Simulation summary

Q: What does rev-vdW-DF2 give for the reaction Ir(EtCp)(cod)* → Ir(cyclo[C(CHCH3)CHCHCHCH])(cod)* + H* on Ir(211) precovered with 5.5 H per nm² (1.82 nm² cell, cod: 1,5-cyclooctadiene) (remark: this method missed its lab check on clean surfaces' barriers; an adsorbate's ring lies on the surface, and has nearly left its metal)?
A: The activation barrier from the adsorbed reactant is 0.68 eV.